According to DFT-r2SCAN, Fe4Al3Si (space group P4/mmm) has an atomic volume of 11.9 Å³ per atom. According to DFT-PBEsol, Co2Al5 (space group P6_3/mmc, no. 194) has an E_form of -0.47 eV/atom. In the lab, it shows a formation enthalpy of -70 kcal/mol (298 K). According to DFT-r2SCAN, orthorhombic NdNiO3(1 0 0) has a work function Φ of 5.77 eV. According to r²SCAN+rVV10, TiSe (space group Pnma, no. 62) has a maximum on-site magnetic moment of 0.21 Bohr magnetons, a μ0M of 0.00 T, an absolute spin polarisation at the Fermi level of 0.00 % and a magnetic energy difference ΔE = E_other − EFM (lowest-energy other order) of -5 meV per magnetic atom. At the DFT-r2SCAN level, MnRh4In3 (space group P4/mmm) shows a net magnetization of 0.59 Bohr magnetons per atom. According to DFT-r2SCAN, Hf2N(1 0 1) (space group P4_2/mnm, no. 136) has a work function Φ of 3.29 eV. According to r²SCAN+rVV10, rocksalt BaSe has a bulk modulus K of 41 GPa. As measured, it has a bulk modulus of 36 GPa (rock-salt). At the DFT-r2SCAN level, CaSiTeO6 (space group P312, no. 149) shows a bulk modulus K of 130 GPa. At the DFT-r2SCAN level, NiAs-type MnSb (space group P63/mmc) shows a negative of the reaction energy for N2 uptake of 1.52 eV per molecule and a relative mass taken up as N2 in the first step of 5.3 %. At the r²SCAN+rVV10 level, MgAl2Te4 (space group I-4, no. 82) shows a net magnetization of 0.00 Bohr magnetons per atom. At the r²SCAN+DMFT at 600 K with a fixed double counting level, TlNbSe2 (space group P-6m2, no. 187) shows a DMFT magnetic-ion character of the band-edge states (lesser of the two edge values, 0 if there is no gap or a broad band defines it) of 0.00 %. At the r²SCAN+U level, HfV2O6 (space group Pbcn, no. 60) shows a maximum on-site magnetic moment of 0.78 Bohr magnetons, a μ0M of 0.25 T and a magnetic energy difference ΔE = E_other − EFM (lowest-energy other order) of 1 meV per magnetic atom.